Task: estimate the ωB97X-D3(BJ) result for the gas-phase protolysis Ni(CH2CHCH2)Cp + PH3 → Ni(CH2CHCH2)(PH2) + CpH.
Answer: Ni-C distance (reacting bond in the first reactant) 2.08 Å, Ni-C Mayer bond order (reacting bond in the first reactant) 1.74, Hirshfeld charge on the Ni in the first reactant 0.10 e, H-P distance (reacting bond in the second reactant) 1.42 Å and H-P Mayer bond order (reacting bond in the second reactant) 0.98